DFT results

C substituting for N (site 2 of 5) in In3Ga3N5As (P3m1) (1 in 20) was studied in DFT (r2SCAN), where its substitution energy equals 2.02 eV.
Cl incorporated on the S sublattice (Cl_S) in a sheet of TaSSe (on 1 of 12 sublattice sites) was studied in DFT-LDA (remark: doubtful: it includes the strain energy of another functional's geometry), where its substitution energy equals -0.77 eV.
Zr substituting for La (next to 4 Ag, 6 La and 4 Zn) in La4AgZn3 (P4/mmm) (1 in 16) was studied in DFT (PBEsol), where its substitution energy equals 0.46 eV.
Nb incorporated on the Ta sublattice (Nb_Ta) in TaO2 (I4_1/a) (on 1 of 8 sublattice sites) was studied in vdW-DF-cx (remark: doubtful: it includes the strain energy of another functional's geometry), where its substitution energy equals 0.08 eV.
Within r2SCAN+D3(BJ), Ag incorporated on the Ca sublattice (Ag_Ca) in CaSnO3 (R-3) (on 1 of 8 sublattice sites) is found to have a substitution energy of 7.52 eV.
Within DFT (PBEsol), F incorporated on the C sublattice (F_C) in Ti3TaC2 (P6_3/mmc) (on 1 of 16 sublattice sites) is found to have a substitution energy of -2.11 eV.
Al incorporated on the Hg sublattice (Al_Hg) in Cd2Hg2ZnS5 (F222) (on 1 of 6 sublattice sites) was studied in hybrid DFT (HSE06) (remark: doubtful: it includes the strain energy of another functional's geometry), where its substitution energy equals -1.19 eV.
Within r2SCAN+rVV10, Ga incorporated on the In sublattice (Ga_In) in Sc3Ni8In (R3m) (on 1 of 4 sublattice sites) is found to have a substitution energy of -0.08 eV.